DFT results

- Al$_{2}$Cu$_{2}$PdFeTi$_{2}$ [P-4m2, No. 115]: r2SCAN meta-GGA nearest-neighbour bond length d(Cu–Al) 2.58 Å, nearest-neighbour bond length d(Fe–Al) 2.58 Å, nearest-neighbour bond length d(Ti–Cu) 2.58 Å, nearest-neighbour bond length d(Ti–Fe) 2.58 Å, nearest-neighbour bond length d(Pd–Al) 2.64 Å
- YbBr$_{2}$ (ytterbium dibromide) [Pbcn, No. 60]: r²SCAN+rVV10 nearest-neighbour bond length d(Yb–Br) 2.87 Å
- C$_{14}$H$_{14}$Cl$_{2}$HgN$_{2}$O [P-1, No. 2]: r²SCAN+rVV10 nearest-neighbour bond length d(H–C) 1.08 Å, nearest-neighbour bond length d(N–C) 1.28 Å, nearest-neighbour bond length d(C–O) 1.33 Å, shortest C–C distance 1.38 Å, nearest-neighbour bond length d(N–Hg) 2.22 Å, nearest-neighbour bond length d(Hg–Cl) 2.38 Å
- ScCo$_{2}$RbCl$_{8}$ [C2/m, No. 12]: r²SCAN+U+rVV10 nearest-neighbour bond length d(Co–Cl) 2.21 Å, nearest-neighbour bond length d(Sc–Cl) 2.47 Å, nearest-neighbour bond length d(Rb–Cl) 3.31 Å
- CrPd$_{2}$Se$_{2}$ [Ibam, No. 72]: r2SCAN meta-GGA nearest-neighbour bond length d(Cr–Se) 2.45 Å, nearest-neighbour bond length d(Pd–Se) 2.50 Å
- Hf3ZrCo2 [Fmm2]: r2SCAN meta-GGA nearest-neighbour bond length d(Hf–Co) 2.68 Å, nearest-neighbour bond length d(Zr–Co) 2.70 Å
- BiKCl$_{6}$ [P1, No. 1]: r²SCAN+rVV10 shortest Cl–Cl distance 2.15 Å, nearest-neighbour bond length d(Bi–Cl) 2.53 Å, nearest-neighbour bond length d(K–Cl) 3.10 Å
- TiAuZn [P-62m]: r2SCAN meta-GGA nearest-neighbour bond length d(Au–Zn) 2.64 Å, nearest-neighbour bond length d(Ti–Au) 2.78 Å
- C$_{9}$H$_{11}$NO$_{6}$S [P-1, No. 2]: r²SCAN+rVV10 nearest-neighbour bond length d(H–O) 0.98 Å, nearest-neighbour bond length d(H–N) 1.03 Å, nearest-neighbour bond length d(C–H) 1.08 Å, nearest-neighbour bond length d(C–N) 1.33 Å, nearest-neighbour bond length d(C–O) 1.34 Å, shortest C–C distance 1.37 Å
- NbTaFeO$_{6}$ [P4$_{2}$nm, No. 102]: r²SCAN+U nearest-neighbour bond length d(Nb–O) 1.97 Å, nearest-neighbour bond length d(Ta–O) 1.97 Å, nearest-neighbour bond length d(Fe–O) 2.10 Å
- SrIrSn2 [Cmcm]: r2SCAN meta-GGA nearest-neighbour bond length d(Ir–Sn) 2.74 Å, nearest-neighbour bond length d(Sr–Ir) 3.20 Å
- K2Ca(TeO3)2 [R-3m]: r2SCAN meta-GGA nearest-neighbour bond length d(Te–O) 1.86 Å, nearest-neighbour bond length d(Ca–O) 2.37 Å, nearest-neighbour bond length d(K–O) 2.75 Å
- SmLaNI$_{2}$Br [C2/m, No. 12]: r²SCAN+rVV10 nearest-neighbour bond length d(Sm–N) 2.30 Å, nearest-neighbour bond length d(La–N) 2.47 Å, nearest-neighbour bond length d(Sm–Br) 2.96 Å, nearest-neighbour bond length d(Sm–I) 3.17 Å, nearest-neighbour bond length d(La–I) 3.27 Å
- monoclinic C₆H₇AgN₂O₂S [P2₁/c, monoclinic]: r²SCAN+rVV10 nearest-neighbour bond length d(C–H) 1.08 Å, nearest-neighbour bond length d(C–N) 1.34 Å, nearest-neighbour bond length d(O–S) 1.45 Å, nearest-neighbour bond length d(Ag–N) 2.14 Å
- Ga$_{3}$Au$_{4}$CaSr$_{2}$ [P-4m2, No. 115]: r2SCAN meta-GGA nearest-neighbour bond length d(Au–Ga) 2.55 Å, nearest-neighbour bond length d(Ca–Au) 2.88 Å, nearest-neighbour bond length d(Sr–Au) 3.41 Å
- C$_{12}$H$_{19}$Cl$_{3}$O$_{3}$Si$_{2}$ [P-1, No. 2]: r²SCAN+rVV10 nearest-neighbour bond length d(H–C) 1.08 Å, nearest-neighbour bond length d(C–O) 1.35 Å, shortest C–C distance 1.39 Å, nearest-neighbour bond length d(Si–C) 1.82 Å, nearest-neighbour bond length d(Si–Cl) 2.04 Å
- Sb4O5Br2 [P21/c]: r2SCAN meta-GGA nearest-neighbour bond length d(Sb–O) 1.92 Å, nearest-neighbour bond length d(Sb–Br) 2.96 Å
- Bi$_{2}$AsSe [R-3m, No. 166]: r²SCAN+rVV10 nearest-neighbour bond length d(Bi–As) 2.96 Å, nearest-neighbour bond length d(Bi–Se) 3.07 Å
- C$_{10}$H$_{22}$Cl$_{6}$Ga$_{2}$Se$_{2}$ [P-1, No. 2]: r²SCAN+rVV10 nearest-neighbour bond length d(C–H) 1.09 Å, nearest-neighbour bond length d(C–Se) 1.98 Å, nearest-neighbour bond length d(Ga–Cl) 2.16 Å
- PuYLi$_{2}$Te$_{4}$ [P2/m, No. 10]: r²SCAN+rVV10 nearest-neighbour bond length d(Li–Te) 3.03 Å, nearest-neighbour bond length d(Y–Te) 3.08 Å, nearest-neighbour bond length d(Pu–Te) 3.12 Å
- C10H11N3O4 [P-1]: r²SCAN+rVV10 nearest-neighbour bond length d(H–N) 1.02 Å, nearest-neighbour bond length d(H–O) 1.03 Å, nearest-neighbour bond length d(C–H) 1.08 Å, nearest-neighbour bond length d(C–O) 1.22 Å, nearest-neighbour bond length d(C–N) 1.34 Å, shortest C–C distance 1.39 Å
- C$_{14}$H$_{11}$ClN$_{2}$O$_{4}$S [P2$_{1}$, No. 4]: r²SCAN+rVV10 nearest-neighbour bond length d(C–Cl) 1.73 Å
- C15H20N4 [C2/m]: r²SCAN+rVV10 nearest-neighbour bond length d(C–H) 1.08 Å, shortest N–N distance 1.25 Å
- K2MoBrCl6 [P1]: r²SCAN+U+rVV10 nearest-neighbour bond length d(Mo–Cl) 2.35 Å, nearest-neighbour bond length d(Br–Cl) 2.83 Å, nearest-neighbour bond length d(K–Cl) 3.00 Å
- PtIr$_{2}$Mg$_{8}$ [Immm, No. 71]: r2SCAN meta-GGA nearest-neighbour bond length d(Mg–Ir) 2.71 Å, nearest-neighbour bond length d(Mg–Pt) 2.71 Å, shortest Mg–Mg distance 2.77 Å
- IrRh$_{6}$Sc [Fm-3m, No. 225]: r2SCAN meta-GGA nearest-neighbour bond length d(Rh–Ir) 2.72 Å, nearest-neighbour bond length d(Sc–Rh) 2.72 Å
- In$_{3}$Pt$_{12}$V [P4/mmm, No. 123]: r2SCAN meta-GGA shortest Pt–Pt distance 2.72 Å, nearest-neighbour bond length d(V–Pt) 2.72 Å, nearest-neighbour bond length d(Pt–In) 2.82 Å
- Bi$_{4}$Ag$_{3}$Y$_{3}$ [I-43d, No. 220]: r²SCAN+rVV10 nearest-neighbour bond length d(Ag–Bi) 2.84 Å, nearest-neighbour bond length d(Y–Ag) 3.09 Å
- CoLaB [P4/nmm, No. 129]: r²SCAN+rVV10 nearest-neighbour bond length d(Co–B) 2.00 Å, nearest-neighbour bond length d(La–B) 2.94 Å
- PdSrLiAs$_{2}$ [I-4m2, No. 119]: r2SCAN meta-GGA shortest As–As distance 2.52 Å, nearest-neighbour bond length d(Li–As) 2.57 Å, nearest-neighbour bond length d(Pd–As) 2.57 Å, nearest-neighbour bond length d(Sr–As) 3.29 Å
- MnCuK$_{2}$Cl$_{5}$ [Cmc2$_{1}$, No. 36]: r²SCAN+U+rVV10 nearest-neighbour bond length d(Cu–Cl) 2.22 Å, nearest-neighbour bond length d(Mn–Cl) 2.47 Å, nearest-neighbour bond length d(K–Cl) 3.02 Å
- Ru$_{2}$CrMg [P4/mmm, No. 123]: r2SCAN meta-GGA nearest-neighbour bond length d(Cr–Ru) 2.53 Å, nearest-neighbour bond length d(Mg–Ru) 2.72 Å